Ba₃Sb₂B₂Se₈ (space group C2/m, monoclinic) / r²SCAN+rVV10 / calculated energy gap 0.96 eV
Cr₂S₂BrCl (space group P3m1, trigonal), transition: Curie / r²SCAN+rVV10 fit to orders, Monte Carlo / T_C from J_ij fitted to energies of spin configurations 312 K
cubic ZrO2 (space group Fm-3m) / r²SCAN+rVV10 / formation energy per atom -3.76 eV atom⁻¹; vs observed: ZrO2 (phase not stated): formation enthalpy -1090 kJ/mol (298 K)
CuMnF₅ (space group P1̄, triclinic) / DFT-r2SCAN / volume 12.5 A^3/atom
Li₄Al₃Hf₃O₁₂Cl (space group P4̄3n, cubic) / DFT-r2SCAN / crystal density 4.03 g/cm^3 / E_compound − E_competing phases 219 meV atom⁻¹ / crystal binding energy relative to isolated atoms 6.11 eV atom⁻¹
GeSi₂O₆ (space group C2/c, monoclinic) / DFT-r2SCAN / crystal density 3.24 g/cm^3 / E_compound − E_competing phases 37 meV atom⁻¹ / crystal binding energy relative to isolated atoms 5.91 eV atom⁻¹
BaPN₂I (space group C222₁, orthorhombic) / r²SCAN+rVV10 / formation energy per atom -1.15 eV atom⁻¹
LuAuSn (space group F4̄3m, cubic) / DFT-r2SCAN / calculated energy gap 0.07 eV